Calculated properties

amorphous-phase Sc₂O₃, one Kr atom, at one cell's bottleneck, in a ring of 5 Sc and 5 O atoms, centred 1.29 Å from the nearest atom of the undisturbed glass, closest contact Kr to O 2.54 Å | r2SCAN on r2SCAN+rVV10 geometries (remark: not checked against measurements; a learned potential made the glass; bonds of the glass change; a lower path may be missing) | activation energy of permeability (peak of the lowest-barrier path across the glass, gas-phase reference) 6.25 eV | ETS − E_min for diffusion (TS: highest point of the easiest path through the glass, min: lowest-energy site) 3.02 eV